Na4MgIn2TiSe2S6 (space group #12) was studied in HSE06 hybrid DFT, where its calculated band gap equals 1.8 eV. Within r²SCAN+U, CuCoB2O5 (space group #2) is found to have a largest atomic moment of 2.63 μB and a lead of parallel spins over the best other order of -5 meV per magnetic atom.